Computed values

When Al<sub>3</sub>As<sub>4</sub>GaGe<sub>4</sub>O<sub>24</sub> [Cmm2] is calculated with r2SCAN+rVV10, averaged at 300 K, the average effective mass of holes is 1.57 m_0.
When NaAgSc2O4 [P-3m1] is calculated with r2SCAN+rVV10, without spin-orbit coupling, averaged at 300 K, over all directions, the average effective mass of holes is 2.79 m_0.
When CaF<sub>6</sub>Sn [R-3] is calculated with r2SCAN, averaged at 300 K, over all directions, the average effective mass of holes is 32.10 m_0.
We ran r2SCAN, without spin-orbit coupling, averaged at 300 K, over all directions on Al<sub>2</sub>As<sub>3</sub>In [Cmc2<sub>1</sub>] and found that its average effective mass of holes is 0.75 m_0.